[HISS] Si7Sn3 (I-4m2), at 0.5 GPa (remark: doubtful): calculated band gap = 0.3 eV
[DFT-HSE06] La2VNiO6 (R-3) (remark: not the ground state; doubtful): calculated band gap = 2.8 eV
[DFT-PBEsol] Ga7NP6 (I-4m2): calculated band gap = 0.8 eV
[r²SCAN+D3(BJ)] BeCd3SeTe3 (R3m): calculated band gap = 1.6 eV
[DD-PBE0] BeS (beryllium sulfide) (P-3m1), -1% biaxial strain in the (0001) plane: calculated band gap = 5.2 eV [experiment: unstrained BeS (F-43m): band gap 5.5 eV]
[DFT-HSE06] hexagonal tungsten carbide (P-6m2), +2.4% uniaxial strain along [0001], other dimensions held: calculated band gap = 0.0 eV [experiment: unstrained WC (P-6m2): band gap 0 eV (a metal, no gap)]
[DFT-PBEsol] B6Nb2Ti (R-3m): calculated band gap = 0.0 eV
[DFT-HSE06] monoclinic CaGe2O5, -1% biaxial strain in the (001) plane: calculated band gap = 4.7 eV
[vdW-DF-cx] AuLiCuPSe4 (I-4), +1.5% uniaxial strain along [001], other dimensions held: calculated band gap = 0.4 eV
[LC-ωPBE] AlN3ScY (P3m1), +2.4% uniaxial strain along [1-100]: calculated band gap = 6.2 eV
[DFT-r2SCAN] GeSi4Sn (Cm): calculated band gap = 0.0 eV
[DFT-HSE06] GeTaV (Fmmm), on the lattice of TaNbGe: calculated band gap = 0.0 eV
[DFT-HSE06] NbPt4V3 (I4/mmm), on the lattice of Co4NbV3: calculated band gap = 0.0 eV
[DFT-r2SCAN] Hf3Rh2Zr (P4mm): calculated band gap = 0.0 eV
[DFT-HSE06] Cl4RbSTa (C2), +2% biaxial strain in the (010) plane: calculated band gap = 3.5 eV
[HSE12] HgMg2Zr2 (I4/mmm): calculated band gap = 0.0 eV